Ca3SiN3F (space group C2/c, No. 15), electron carriers by HSE06 + spin-orbit coupling → (S²σ/τ)_max at T = 300 K 2.8 ×10¹⁰ W/(m K² s), (S²σ/τ)_max at T = 600 K 7.1 ×10¹⁰ W/(m K² s), (S²σ/τ)_max at T = 900 K 13 ×10¹⁰ W/(m K² s)